FeNiF4 (space group Cmmm, #65)
functional: HSEsol
total magnetic moment per atom: 0.33 μB/atom

BeFeNi2 (space group P4/mmm, #123), +2.25% (001) biaxial strain
functional: GGA-PBEsol
total magnetic moment per atom: 0.82 μB/atom

Co2PdFe (space group P21/m, #11), -2.25% (001) biaxial strain
functional: r²SCAN
total magnetic moment per atom: 1.71 μB/atom

Cu2ReBr6, nanosheet
functional: GGA-PBEsol
total magnetic moment per atom: 0.33 μB/atom

HgV2P4O14 (space group P-1, #2)
functional: GGA-PBE
total magnetic moment per atom: 0.11 μB/atom

MnZn7O8 (space group P3m1, #156)
functional: r²SCAN
total magnetic moment per atom: 0.31 μB/atom

Fe3PO4F3 (space group R3, #146)
functional: r²SCAN
total magnetic moment per atom: 0.00 μB/atom

Lu2Mn3Si6 (space group Cmmm, #65)
functional: GGA-PBE
total magnetic moment per atom: 0.47 μB/atom